{"formula": "Sc2Cu2Sn", "sg": "No. 65", "xc": "DFT-LDA", "remark": "doubtful: it includes the strain energy of another functional's geometry", "formation energy from the elements [eV per atom]": -0.45}
{"formula": "HfTi2Fe3IrRh2Ga3", "sg": "No. 8", "xc": "MACE-MPA-0 (machine-learned potential)", "formation energy from the elements [eV per atom]": -0.58}
{"formula": "SnGe3Te4", "sg": "Amm2", "xc": "vdW-DF", "formation energy from the elements [eV per atom]": -0.12}
{"formula": "Y4ScS4", "sg": "No. 87", "xc": "vdW-DF-cx", "remark": "doubtful: it includes the strain energy of another functional's geometry", "formation energy from the elements [eV per atom]": -1.94}
{"formula": "Ti3W2Zn", "sg": "No. 123", "xc": "rev-vdW-DF2", "remark": "doubtful: it includes the strain energy of another functional's geometry", "formation energy from the elements [eV per atom]": -0.06}
{"formula": "ScNi6Si6", "sg": "No. 191", "xc": "DFT-LDA", "remark": "doubtful: it includes the strain energy of another functional's geometry", "formation energy from the elements [eV per atom]": -0.67}
{"formula": "Pd6CdGa", "sg": "No. 187", "xc": "r²SCAN-L", "formation energy from the elements [eV per atom]": -0.32}
{"formula": "ordered Mg0.5Cd0.5Sn4Te5", "sg": "No. 83", "xc": "DFT-LDA", "remark": "doubtful: it includes the strain energy of another functional's geometry", "formation energy from the elements [eV per atom]": -0.33}